Relaxed structures from a DFT study of Zn on Hf's site near the interface of amorphous HfO2 on amorphous In3GaZn2O8

They can include metastable forms and reference structures, such as a clean host or a free molecule. Learned potentials proposed many of the starting structures, and made any amorphous part.

A periodic cell (Ga10Hf39In30O160Zn21, charge -1, net moment 1 μB), relaxed in HSE06:
260
Lattice="11 0 0 0 11 0 0 0 26.6804" pbc="T T T"
In 1.657 9.253 0.232
O 4.305 5.755 0.308
O 4.976 0.055 0.541
O 3.42 8.288 0.684
Ga 0.79 4.077 0.756
In 9.595 1.809 0.927
O 10.481 5.401 0.911
Zn 5.032 1.908 1.118
O 0.369 7.79 1.093
O 7 5.313 1.427
Zn 6.874 7.402 1.438
O 7.413 9.682 1.448
O 8.825 7.359 1.538
In 9.574 9.404 1.766
O 0.566 2.584 1.906
In 4.808 9.516 1.931
O 0.661 10.219 1.878
In 1.867 0.945 1.954
O 1.903 5.064 1.974
In 3.626 6.526 2.078
Zn 7.181 0.412 2.297
In 8.871 5.283 2.344
Ga 0.697 6.469 2.385
O 9.206 0.421 2.473
O 3.527 2.158 2.451
O 6.424 2.296 2.508
Zn 5.922 4.145 2.468
O 9.151 3.222 2.757
O 5.332 7.632 2.755
O 3.075 10.41 2.92
O 2.086 7.371 3.238
Zn 2.997 3.83 3.283
O 4.574 5.05 3.442
O 5.735 10.7 3.537
O 10.457 6.003 3.646
In 1.486 9.254 3.684
Zn 4.176 0.833 3.859
O 10.215 9.108 3.864
Zn 7.755 2.456 3.964
In 10.984 3.339 3.997
O 7.858 5.64 4.23
O 0.649 1.267 4.297
In 9.912 0.122 4.518
In 5.718 6.596 4.67
In 9.194 7.404 4.672
O 1.821 3.995 4.769
O 7.977 0.691 4.927
O 7.236 8.114 4.853
In 6.593 9.952 5.323
O 3.453 1.302 5.528
O 9.769 3.662 5.619
O 7.033 3.116 5.672
O 3.781 6.915 5.672
O 1.804 9.31 5.731
Ga 8.06 4.671 5.843
In 2.576 5.255 6.245
In 1.508 1.084 6.261
O 4.707 9.71 6.327
O 6.294 5.541 6.361
O 10.618 0.019 6.524
O 9.876 7.928 6.544
Ga 3.306 8.48 6.515
In 7.608 1.446 6.935
Zn 5.496 3.615 6.915
Ga 4.245 0.404 6.953
Zn 0.292 9.164 6.995
O 7.413 10.381 7.196
O 5.556 1.588 7.404
O 8.815 5.317 7.415
O 3.825 4.291 7.529
O 0.991 5.495 7.496
In 10.543 3.95 7.655
O 2.712 0.258 7.925
O 0.838 2.235 7.909
Ga 9.149 7.035 7.94
O 9.059 2.299 8.057
Zn 6.342 6.067 8.194
O 2.761 8.112 8.236
In 10.275 0.58 8.573
O 7.539 7.551 8.73
O 6.329 4.104 8.828
O 0.449 9.765 8.876
Zn 1.46 6.704 9.006
In 7.041 9.642 9.083
O 10.408 7.028 9.286
Zn 5.453 1.35 9.429
Zn 2.122 1.938 9.362
O 5.07 10.423 9.545
In 4.295 4.482 9.595
In 2.577 9.764 9.557
O 9.02 10.07 9.736
O 7.306 1.335 9.799
In 8.007 3.382 9.808
O 9.992 4.232 9.755
O 3.99 2.456 9.879
O 5.262 6.437 9.861
O 2.652 5.676 10.275
Ga 10.481 8.809 10.288
O 10.425 1.219 10.518
O 2.307 0.453 10.739
Ga 9.796 5.906 10.772
O 1.306 8.055 10.76
In 6.993 7.055 11.028
O 1.682 2.981 11.168
O 8.007 5.272 11.198
In 3.762 7.191 11.198
O 6.659 9.076 11.151
In 8.544 0.604 11.289
O 9.151 7.664 11.323
O 3.605 9.177 11.475
Ga 5.187 10.14 11.515
In 10.643 3.052 11.573
Zn 0.752 0.361 11.838
In 3.557 1.925 11.916
O 8.558 2.741 11.853
O 4.073 4.086 12.088
O 10.897 5.208 12.087
O 10.757 9.698 12.09
O 5.429 0.886 12.228
In 2.027 4.805 12.155
O 5.42 6.765 12.578
In 1.197 8.243 12.865
Zn 8.148 4.276 12.993
O 8.052 10.689 13.038
O 10.866 1.51 13.145
In 9.102 8.755 13.127
O 2.666 6.651 13.152
Ga 5.007 5.095 13.27
O 2.666 1.019 13.584
O 5.203 9.855 13.679
O 6.444 4.145 13.838
O 1.307 3.935 13.94
O 10.617 7.528 13.968
O 7.676 7.75 14.139
Zn 5.824 8.042 14.079
Hf 6.373 0.411 14.198
Zn 0.001 5.587 14.215
Zn 3.377 10.351 14.34
Hf 1.229 2.097 14.639
O 9.18 4.827 14.571
Zn 9.831 0.717 14.677
O 2.216 8.771 14.699
O 4.304 5.29 14.994
O 5.263 1.957 15.109
Hf 3.089 6.955 15.332
O 8.099 0.517 15.376
O 0.522 10.963 15.39
Zn 8.335 6.627 15.493
O 10.459 2.429 15.623
Hf 5.849 3.937 15.795
O 4.826 8.001 15.755
O 1.398 6.001 15.861
O 2.489 2.347 16.237
O 5.885 10.777 16.186
O 3.194 10.688 16.33
O 7.552 2.896 16.41
Hf 9.363 3.887 16.376
O 6.859 5.536 16.425
Hf 1.381 9.747 16.637
Hf 4.359 1.24 16.816
O 9.713 6.022 16.823
O 7.59 8.015 17.082
Hf 7.846 0.965 17.302
O 2.541 7.839 17.343
O 10.862 8.339 17.34
Hf 5.804 9.015 17.263
O 4.624 3.453 17.357
O 0.188 4.104 17.586
O 9.538 10.713 17.646
Hf 0.611 6.415 17.66
Hf 2.074 3.311 17.907
O 8.688 4.7 18.2
O 5.981 1.34 18.274
O 9.261 2.092 18.306
Hf 7.025 6.148 18.331
Hf 9.084 8.822 18.281
O 5.315 7.372 18.466
O 7.276 10.119 18.528
O 1.398 10.646 18.49
O 3.407 1.871 18.687
O 2.203 5.193 18.734
O 4.584 9.839 18.749
O 0.919 2.129 19.079
Hf 3.487 8.095 19.209
Hf 10.548 0.524 19.252
O 6.144 4.743 19.328
Hf 5.238 3.005 19.417
Hf 10.176 3.641 19.456
O 8.381 7.208 19.481
O 10.7 5.819 19.561
O 1.448 7.715 19.773
O 10.134 9.452 19.91
Hf 2.64 0.561 20.072
Hf 6.251 0.006 20.169
O 6.806 2.271 20.512
Hf 1.543 5.777 20.643
O 3.67 6.642 20.628
O 9.954 1.922 20.726
O 8.748 4.427 20.701
O 4.573 1.062 20.763
O 2.968 9.589 20.765
O 0.775 0.113 20.996
O 0.575 3.966 21.04
O 4.322 3.727 21.114
Hf 9.292 6.315 21.129
O 7.961 10.896 21.116
Hf 0.697 9.044 21.24
O 2.356 1.911 21.645
O 5.829 9.584 21.654
O 0.093 6.961 21.907
Hf 7.478 3.459 21.956
Hf 0.416 2.108 22.074
O 8.031 7.6 22.079
Hf 4.404 5.534 22.196
O 6.419 5.187 22.368
O 2.288 5.661 22.521
Hf 7.963 9.56 22.54
Hf 4.028 9.211 22.633
Hf 4.13 2.193 22.654
O 10.094 9.387 22.735
O 1.986 8.578 22.838
O 8.858 5.351 23.039
O 4.039 0.128 23.173
O 6.166 2.34 23.22
O 4.813 7.357 23.247
O 8.813 2.641 23.284
O 4.046 4.09 23.61
O 0.591 0.653 23.702
O 0.38 3.224 23.804
Hf 7.261 6.587 23.78
Hf 1.348 6.89 23.806
O 8.503 10.899 24.183
O 7.204 8.611 24.287
Hf 9.678 4.227 24.545
O 3.183 1.931 24.606
Hf 10.412 10.228 24.589
Hf 7.488 1.71 24.672
O 3.814 9.225 24.817
O 6.073 0.209 24.936
O 10.936 5.906 24.898
O 5.767 5.823 25.005
O 2.804 6.319 25.031
O 0.539 8.515 25.205
Hf 4.071 0.172 25.277
Hf 1.107 1.894 25.266
O 8.428 6.209 25.445
O 8.011 3.506 25.502
Hf 3.797 4.314 25.579
Hf 4.49 7.387 25.571
Hf 7.254 9.882 26.042
O 10.762 0.559 26.131
O 10.557 3.122 26.205
O 9.253 9.143 26.171
O 2.104 3.526 26.278
Zn 6.718 4.681 26.31
Hf 10.01 7.117 26.329
O 5.235 3.183 26.382
O 2.313 0.308 26.49
O 7.912 0.953 26.605
O 5.985 8.326 26.609

A periodic cell (Ga20Hf79In60O320Zn41), relaxed in HSE06:
520
Lattice="11 11 0 -11 11 0 0 0 26.6804" pbc="T T T"
O 4.346 5.771 0.308
In 1.72 9.237 0.274
O 4.352 16.793 0.335
In 1.723 20.248 0.263
O -5.934 11.018 0.509
O 5.044 11.029 0.535
O -7.519 8.296 0.719
O 3.485 8.281 0.708
Ga 0.832 4.072 0.753
Ga 0.826 15.079 0.756
O -0.494 5.388 0.92
In -1.376 12.828 0.949
O -0.493 16.399 0.907
In -1.354 1.817 0.958
O 0.412 7.777 1.118
Zn -5.907 12.873 1.105
Zn 5.062 12.885 1.119
O 0.405 18.787 1.103
O -3.96 5.304 1.432
Zn -4.099 7.384 1.424
Zn 6.896 7.391 1.417
O -3.965 16.3 1.408
O -3.574 9.695 1.481
O 7.436 9.673 1.461
O -2.15 18.352 1.529
O -2.146 7.359 1.566
In -1.394 9.4 1.796
In -1.387 20.395 1.787
O 0.611 2.582 1.913
O 0.697 10.206 1.902
In -9.082 11.943 1.923
O 0.6 13.591 1.909
O 0.702 21.218 1.891
O 1.944 5.064 1.958
In -6.136 9.525 1.958
In 4.844 9.52 1.961
In 1.892 11.941 1.953
O 1.936 16.073 1.968
In 3.664 6.521 2.09
In 3.66 17.536 2.111
Zn 7.218 11.41 2.309
In -2.103 16.283 2.345
In -2.097 5.27 2.363
Ga 0.737 6.455 2.406
Zn -3.776 11.404 2.38
O -7.421 13.147 2.439
O 3.554 13.153 2.443
Zn -5.053 15.131 2.443
Zn 5.939 15.135 2.449
Ga 0.732 17.471 2.398
O -1.757 11.419 2.481
O 9.238 11.408 2.484
O -4.536 13.286 2.507
O 6.45 13.286 2.516
O 5.379 7.627 2.749
O -1.817 3.207 2.774
O -5.619 7.63 2.762
O -1.821 14.223 2.758
O -7.885 10.412 2.917
O 3.107 10.405 2.928
Zn 3.031 3.818 3.264
O 2.126 7.36 3.254
Zn 3.024 14.825 3.28
O 2.112 18.376 3.26
O 4.61 5.04 3.431
O 4.604 16.044 3.444
O 5.763 10.704 3.548
O -5.246 10.7 3.576
O -0.517 16.995 3.647
O -0.51 5.992 3.659
In 1.52 9.244 3.697
In 1.524 20.268 3.697
O -0.759 9.104 3.885
Zn -6.807 11.839 3.874
Zn 4.204 11.843 3.854
O -0.755 20.097 3.876
In 0.01 3.325 4.014
Zn 7.771 13.447 3.978
Zn -3.215 13.47 3.971
In 0.005 14.352 4.001
O -3.109 5.631 4.246
O -3.116 16.636 4.228
O 0.659 1.26 4.324
O 0.66 12.282 4.303
In -1.065 11.123 4.526
In 9.929 11.111 4.534
O 1.851 3.997 4.745
In -5.251 6.587 4.675
In 5.749 6.586 4.662
In -1.783 7.395 4.676
In -1.778 18.395 4.684
O 1.844 15.001 4.762
O -3.74 8.104 4.876
O 7.263 8.103 4.864
O -3.004 11.688 4.924
O 7.996 11.679 4.942
In 6.611 9.938 5.327
In -4.385 9.938 5.353
O -7.538 12.29 5.544
O 3.457 12.315 5.51
O -1.206 3.66 5.637
O -1.22 14.665 5.623
O 3.811 6.9 5.671
O -9.17 9.325 5.747
O 1.82 9.28 5.742
O -3.951 14.112 5.67
O 7.053 14.101 5.687
O 3.805 17.915 5.679
Ga -2.924 15.67 5.847
Ga -2.918 4.655 5.858
In 2.59 5.248 6.224
In 2.586 16.261 6.24
O 4.715 9.704 6.318
In -9.481 12.057 6.277
In 1.514 12.112 6.257
O -4.689 5.524 6.363
O -6.267 9.7 6.361
O -4.691 16.528 6.353
Ga -7.674 8.475 6.53
Ga 3.328 8.461 6.515
O -0.364 11.018 6.527
O 10.624 11 6.543
O -1.118 7.908 6.557
O -1.107 18.918 6.558
Ga 4.242 11.401 6.919
In -3.378 12.447 6.93
Zn -5.494 14.604 6.889
Zn 5.5 14.603 6.907
Zn 0.294 9.158 6.981
Ga -6.741 11.396 6.966
In 7.607 12.426 6.95
Zn 0.312 20.148 7.006
O -3.547 10.383 7.212
O 7.408 10.364 7.207
O -2.183 5.286 7.45
O -5.428 12.581 7.413
O 5.55 12.574 7.401
O -2.183 16.319 7.427
O 3.83 4.261 7.501
O 1.009 5.48 7.488
O 3.83 15.285 7.52
O 0.994 16.491 7.488
In -0.438 3.938 7.668
In -0.456 14.953 7.662
O 0.837 2.214 7.924
Ga -1.857 7.014 7.943
O -8.269 11.251 7.95
O 2.714 11.268 7.903
O 0.836 13.242 7.912
Ga -1.849 18.038 7.953
O -1.94 2.294 8.074
O -1.937 13.3 8.066
Zn -4.67 6.055 8.188
O 2.8 8.095 8.245
Zn -4.64 17.061 8.178
O 2.759 19.103 8.245
In -0.726 11.573 8.567
In 10.276 11.559 8.581
O -3.467 7.538 8.737
O 7.537 7.547 8.744
O -4.665 15.097 8.82
O 6.32 15.087 8.83
O 0.456 9.754 8.866
O 0.453 20.75 8.892
Zn 1.461 6.695 8.98
Zn 1.454 17.692 8.997
In -3.94 9.634 9.092
In 7.015 9.647 9.091
O -0.596 7 9.289
O -0.589 18.02 9.302
Zn -5.54 12.349 9.433
Zn 5.419 12.322 9.418
Zn -8.875 12.912 9.367
Zn 2.118 12.939 9.355
In 2.601 9.776 9.518
In 4.305 4.459 9.55
In -8.432 9.752 9.57
O -5.887 10.417 9.564
O 4.999 10.391 9.567
In 4.282 15.478 9.582
O 9.013 10.035 9.734
O 7.282 12.246 9.748
In -2.998 3.339 9.766
O -0.988 4.215 9.793
O -5.761 6.434 9.846
O 5.259 6.423 9.831
O -1.971 10.061 9.755
O -3.69 12.351 9.824
In -2.993 14.388 9.817
O -1.009 15.235 9.77
O -7.016 13.446 9.89
O 3.981 13.455 9.877
O 2.654 5.633 10.254
Ga -0.51 8.784 10.255
O 2.63 16.658 10.275
Ga -0.525 19.797 10.297
O -0.593 1.184 10.529
O -0.584 12.219 10.509
O 1.325 8.016 10.707
O 2.309 11.441 10.722
Ga -1.219 5.881 10.781
O -8.701 11.441 10.757
Ga -1.213 16.903 10.788
O 1.315 19.045 10.778
In -4.028 7.034 11.001
In 6.985 7.048 11.017
In 3.748 7.181 11.116
O 1.643 2.954 11.188
O -3.013 5.251 11.179
O -4.302 9.066 11.196
O 6.617 9.066 11.153
O 1.666 13.97 11.174
O -3.004 16.268 11.215
In 3.728 18.183 11.187
O -1.849 7.638 11.311
In -2.457 11.617 11.299
In 8.515 11.55 11.271
O -1.858 18.658 11.334
O 3.555 9.146 11.54
O -7.375 9.17 11.466
Ga -5.792 10.129 11.52
Ga 5.142 10.13 11.531
In -0.4 3.014 11.581
In -0.367 14.044 11.574
O -2.499 2.686 11.79
Zn 0.748 11.358 11.805
Zn -10.262 11.348 11.855
In -7.444 12.895 11.922
In 3.545 12.932 11.907
O -2.442 13.751 11.884
In 2.038 4.761 12.117
O -0.218 9.666 12.064
O -6.942 15.038 12.126
O 4.036 15.08 12.099
O -0.132 16.202 12.123
O -0.258 20.685 12.1
O -0.138 5.211 12.165
O -5.561 11.882 12.24
O 5.411 11.889 12.218
In 1.998 15.797 12.16
O 5.35 6.745 12.539
O -5.599 6.741 12.562
In 1.292 8.304 12.784
Zn -2.99 4.191 12.917
In 1.168 19.228 12.874
O 8.029 10.672 13.046
Zn -2.841 15.291 13.019
In -1.91 8.767 13.061
O -2.879 10.717 13.084
O -0.148 12.474 13.128
In -1.916 19.742 13.145
O -0.174 1.51 13.157
O 2.553 6.575 13.181
O 2.637 17.633 13.164
Ga 4.998 5.078 13.27
Ga 4.942 16.099 13.289
O -8.369 12.005 13.58
O 2.637 11.997 13.551
O -5.796 9.851 13.668
O 5.186 9.868 13.671
O -0.333 7.473 13.848
O 6.364 15.115 13.845
O -4.54 15.182 13.867
O 1.225 3.927 13.953
Zn -5.169 8.036 14.006
Zn 5.805 8.052 13.98
O 1.283 14.911 13.957
O -0.408 18.531 13.999
O 7.638 7.669 14.068
O -3.298 7.764 14.124
Hf -4.649 11.426 14.218
Hf 6.34 11.439 14.186
Zn -0.004 16.595 14.244
Zn -7.632 10.332 14.308
Zn 3.349 10.348 14.315
O -1.83 4.6 14.419
Hf -0.047 5.566 14.36
O 2.221 8.746 14.643
Zn -1.214 11.617 14.622
Hf 1.213 13.062 14.608
Hf 1.189 2.028 14.681
Zn 9.768 11.76 14.686
O -1.827 15.85 14.67
O 2.191 19.77 14.691
O 4.291 5.285 14.99
O 4.251 16.285 15.02
O 5.192 12.95 15.122
O -5.75 12.956 15.124
Hf 3.105 6.974 15.329
O 0.431 10.829 15.368
O -10.523 10.988 15.393
O 8.048 11.537 15.375
O -2.946 11.572 15.407
Hf 3.042 17.96 15.351
Zn -2.833 17.537 15.475
Zn -2.727 6.728 15.58
O -0.563 13.336 15.585
O -0.562 2.466 15.658
O -6.175 7.962 15.684
O 4.84 7.991 15.686
O 1.459 5.908 15.822
Hf -5.192 14.941 15.818
Hf 5.776 14.918 15.805
O 1.317 17.029 15.892
O -1.011 5.957 16.249
O -5.154 10.758 16.167
O 5.857 10.791 16.168
O 2.438 13.298 16.23
O -8.54 13.381 16.229
O -7.883 10.723 16.272
O 3.123 10.681 16.277
Hf -1.755 3.876 16.437
O -4.093 5.484 16.4
O 7.448 13.857 16.431
Hf -1.592 14.756 16.387
O -3.471 13.936 16.465
O -4.248 16.568 16.483
Hf -9.642 9.756 16.636
Hf 1.358 9.722 16.67
Hf -6.678 12.218 16.832
Hf 4.304 12.2 16.84
O 7.574 8.023 17.024
O -3.371 7.961 17.073
O -1.452 16.934 17.126
Hf -5.215 8.937 17.179
Hf 5.764 9.008 17.168
O 2.449 7.82 17.276
Hf -3.215 11.987 17.327
Hf 7.765 11.95 17.314
O 2.528 18.834 17.335
O -0.235 8.307 17.4
O -6.383 14.427 17.361
O 4.53 14.45 17.353
O -0.176 19.316 17.351
O 0.135 4.128 17.601
Hf 0.618 6.425 17.637
O 9.451 10.702 17.643
O 0.209 15.097 17.565
O -1.555 10.761 17.707
Hf 0.754 17.504 17.767
Hf 2.022 3.329 17.908
Hf 2.119 14.337 17.877
O -2.148 16.03 18.027
O -1.758 2.096 18.236
O -2.362 4.686 18.219
O -1.724 13.212 18.226
O -5.066 12.298 18.292
O 5.922 12.313 18.307
Hf -1.962 19.811 18.272
Hf -3.919 6.045 18.355
Hf -1.985 8.851 18.358
Hf -4.082 17.219 18.37
O -5.68 7.409 18.454
O 5.279 7.453 18.46
O -6.509 9.907 18.525
O 4.463 9.942 18.534
O -3.793 10.055 18.515
O 7.201 10.07 18.523
O -9.719 10.691 18.454
O 1.283 10.707 18.473
O 2.171 5.199 18.713
O -7.642 12.884 18.668
O 3.371 12.875 18.686
O 2.219 16.188 18.769
O 0.897 2.148 19.121
O 0.939 13.19 19.135
Hf -0.518 0.571 19.207
Hf -0.487 11.599 19.227
O -4.913 15.777 19.29
O 5.976 15.81 19.309
Hf -0.948 3.691 19.43
Hf -7.379 8.157 19.373
Hf 3.567 8.203 19.415
Hf -5.759 13.995 19.433
O -0.313 5.895 19.514
O -2.644 7.222 19.506
Hf 5.23 14.008 19.459
Hf -0.768 14.698 19.458
O -2.66 18.236 19.489
O -0.261 16.843 19.559
O 1.487 18.698 19.723
O 1.494 7.754 19.779
O -0.976 20.494 19.95
O -0.981 9.531 20.002
Hf -5.099 10.707 20.03
Hf 5.897 10.72 20.035
Hf -8.508 11.677 20.072
Hf 2.504 11.701 20.109
O -4.171 13.42 20.489
O 6.816 13.447 20.519
Hf 1.528 5.795 20.631
O 3.633 6.587 20.643
O -2.298 15.493 20.558
O -1.166 1.952 20.694
O -2.288 4.511 20.73
O -8.296 9.707 20.717
O -6.485 12.05 20.711
O 4.514 12.059 20.741
O -1.134 12.977 20.693
Hf 1.567 16.791 20.694
O 3.623 17.607 20.705
O 2.707 9.737 20.759
O -5.923 9.057 20.914
O 5.059 9.056 20.906
O 0.486 4.007 21.032
O -10.366 11.192 20.989
O 0.638 11.208 21.011
Hf -1.695 6.35 21.14
O -6.701 14.711 21.12
O 0.521 14.99 21.089
Hf -1.698 17.326 21.102
Hf 0.693 9.096 21.212
O 4.293 14.709 21.165
Hf 0.689 20.086 21.174
O -3.673 10.642 21.388
O 7.31 10.639 21.4
O -8.694 12.932 21.703
O 2.301 12.93 21.747
O 0.105 6.991 21.893
Hf -3.465 14.492 21.943
O 0.107 17.982 21.88
Hf 7.494 14.492 22.002
Hf 0.324 2.156 22.064
O -2.949 7.612 22.11
Hf 0.316 13.126 22.122
O -2.931 18.598 22.093
Hf 4.397 5.503 22.217
O -4.578 16.205 22.345
Hf 4.409 16.507 22.258
O -4.579 5.216 22.396
O 2.266 5.648 22.525
Hf -7.099 9.146 22.586
Hf 3.908 9.151 22.609
Hf -6.837 13.157 22.631
O 2.275 16.639 22.582
Hf -2.79 9.527 22.671
Hf 8.213 9.515 22.661
Hf 4.157 13.161 22.672
O 1.969 8.571 22.831
O -0.771 9.408 22.808
O 1.96 19.572 22.805
O -0.769 20.412 22.778
O -2.136 16.299 22.986
O -2.134 5.361 23.08
O -6.802 11.046 23.107
O 4.207 11.047 23.13
O -4.782 13.375 23.209
O -2.072 13.605 23.243
O -2.101 2.615 23.277
O -6.2 7.387 23.282
O 4.81 7.374 23.258
O 6.199 13.364 23.264
O 4.051 4.055 23.617
O 0.605 0.685 23.71
O 0.606 11.676 23.738
O 4.054 15.059 23.659
O 0.426 3.254 23.81
Hf -3.72 6.592 23.812
Hf 1.352 6.87 23.821
O 0.441 14.249 23.837
Hf -3.724 17.567 23.769
Hf 1.361 17.892 23.84
O -2.373 10.916 24.241
O 8.621 10.903 24.241
O 7.288 8.627 24.254
O -3.712 8.652 24.276
O -7.782 12.844 24.549
Hf -1.276 15.225 24.538
Hf -1.278 4.218 24.553
Hf -3.454 12.705 24.634
O 3.216 12.831 24.578
Hf -0.487 10.249 24.707
Hf 7.547 12.699 24.671
Hf -0.478 21.256 24.676
O -7.248 9.217 24.842
O 3.768 9.205 24.844
O -0.055 5.913 24.915
O -4.859 11.208 24.915
O 6.144 11.194 24.946
O -0.054 16.915 24.893
O -5.233 5.819 25.008
O 5.776 5.804 24.984
O 2.824 6.31 25.029
O 2.815 17.333 25.07
Hf 1.174 1.909 25.249
O 0.591 8.509 25.247
O 0.6 19.517 25.234
Hf -6.865 11.133 25.251
Hf 4.134 11.122 25.275
Hf 1.176 12.906 25.28
O -2.97 14.515 25.433
O -2.542 17.212 25.412
O -2.964 3.509 25.476
O -2.571 6.245 25.485
Hf 3.849 4.334 25.588
Hf -6.496 7.414 25.595
Hf 4.508 7.392 25.579
Hf 3.85 15.357 25.624
Hf -3.706 9.924 26.089
Hf 7.31 9.892 26.07
O -0.141 0.571 26.18
O -0.403 3.12 26.208
O -1.702 9.161 26.224
O -0.149 11.577 26.203
O -0.417 14.131 26.206
O -1.692 20.148 26.2
O 2.161 3.52 26.27
Zn -4.237 4.686 26.31
O 2.16 14.523 26.286
Zn -4.248 15.667 26.293
Hf -0.966 7.114 26.37
O -5.738 14.186 26.397
O 5.261 14.206 26.428
Hf -0.968 18.114 26.351
O 6.057 8.304 26.548
O -8.609 11.306 26.499
O 2.38 11.29 26.512
O -4.947 8.32 26.571
O -3.04 11.981 26.595
O 7.971 11.963 26.619
